We ran HSE06@PBE on tetragonal Zn$_4$HfSiO$_8$ in I$\bar{4}$ and found that its calculated smallest direct gap is 4.357 eV.